Ti2Ni2GeSi (space group No. 26) by DFT-LDA → computed bandgap energy 0.00 eV
TiCuGeSi (100) (space group No. 129), film thickness 3.6 Å by HSE → computed bandgap energy 0.00 eV